[LDA] zirconium nitride Zr2N (space group P42/mnm, No. 136), (001) surface, 6.6 Å film (remark: doubtful: it includes the strain energy of another functional's geometry): surface energy γ = 2.7 J/m²